Calculated properties

Formula & Symmetry & Theory & Remark & Enthalpy of mixing ΔH$_{mix}$ from the Fm-3m end members ScN and TiN [meV atom⁻¹] \\
\hline
ScTiN2 & P4/mmm & PBEsol & doubtful: it includes the strain energy of another functional's geometry & 23.58 \\